DFT results

SiMe4 adsorbed on Ge(100)-(2×1), with one Cl on each dimer atom, coverage 0.78 × 10¹⁴ cm⁻², molecular state | RPBE-D3//r2SCAN+rVV10 (remark: not checked against measurements) | adsorption energy (negative if bound): -0.28 eV
N2H4 adsorbed on hydroxylated anatase TiO2(001), with 4.7 terminal OH per nm², coverage 0.78 per nm², intact | HSE06-D3//r2SCAN+rVV10 (remark: not checked against measurements; the real surface's reconstruction is left out) | adsorption energy (negative if bound): -1.04 eV
Ru(C2H5)Cp(CO)2 adsorbed on Ru(0001) precovered with 10.1 H per nm², periodic surface cell of 1.59 square nanometres | rev-vdW-DF2 (remark: this method missed its lab check on clean surfaces; the search may have missed a lower arrangement of the layer) | adsorption energy (negative if bound): -2.46 eV | change in adsorption energy from the clean surface (positive if weaker): 0.35 eV
N2H4 adsorbed on fluorinated wurtzite ZnO(10-10), with 11.9 F per nm², coverage 0.75 per nm², intact | rev-vdW-DF2//r2SCAN+rVV10 (remark: not checked against measurements; the surface is metastable, as it has a lower form; a bond of the surface opens) | adsorption energy (negative if bound): -1.69 eV
HCl on hydroxylated β-Ga2O3(010) carrying 5.8 on-top and 5.8 bridging OH groups per square nanometre, coverage 0.73 × 10¹⁴ cm⁻², molecular state | RPBE-D3//r2SCAN+rVV10 (remark: not checked against measurements; at best metastable, as a reacted form is lower in r2SCAN+rVV10) | adsorption energy (negative if bound): -0.48 eV
AlMe3 adsorbed on chlorinated α-Al2O3(0001), with 5.1 terminal Cl and 5.1 bridging OH per nm², coverage 0.73 per nm², intact | RPBE-D3//r2SCAN+rVV10 (remark: not checked against measurements; counts from the monomer, though the vapour can be largely dimers; at best metastable, as a reacted form is lower in r2SCAN+rVV10) | adsorption energy (negative if bound): -0.41 eV
2,2,6,6-tetramethyl-3,5-heptanedione (enol) adsorbed on β-Si3N4(0001) with 6.0 NH2 and 6.0 NH per nm², coverage 0.67 per nm², intact | RPBE-D3//r2SCAN+rVV10 (remark: not checked against measurements) | adsorption energy (negative if bound): -0.75 eV
α-cristobalite SiO2(101) with 4.9 Cl per nm² and adsorbed HF, coverage 0.61 × 10¹⁴ cm⁻², molecular state | CCSD(T)-corrected RPA+rSE//r2SCAN+rVV10 (remark: not checked against measurements) | adsorption energy (negative if bound): -0.20 eV